First-principles data

| crystal | space group | system | theory | remark | result |
|---|---|---|---|---|---|
| YScInN3 | I4mm, No. 107 | (100) in-plane biaxial strain of -1% | WC | doubtful | me* 0.27 m_e |
| K3P | P63/mmc | +3.6% shear strain between [1-100] and [0001] | PBE | - | mean nearest-neighbour distance 3.309 Å; minimum distance from P to its nearest neighbors 3.298 Å; longest P bond length in the first coordination shell 3.804 Å |
| LaAgTa2O7 | I-4m2, No. 119 | - | PBEsol | - | computed band gap 1.19 eV |
| CaF2-type cobalt disilicide | - | - | r2SCAN | - | total DOS at the Fermi energy 0.321 states/eV per atom; average band velocity magnitude at EF 7.950 10⁵ m/s |